Calculated properties

Compound; Space group; System; Method; Net spin on the atom (in its Voronoi cell) [electrons]
InGaZnO4; P2/m; Mn on Ga's site, Ga and Zn ordered in rows, charge 0, spin 2, about Cs symmetry, nucleus: In with 6 O at 2.14 to 2.25 Å, 3.63 Å from the atom with the most spin, mean of 2 alike; r2SCAN on HSE06 geometries; 0.003